DFT (PBEsol) predicts that Mg4RhCu2Ag (R-3m) has a density of states within about 0.2 eV of the Fermi level of 0.365 states/eV per atom.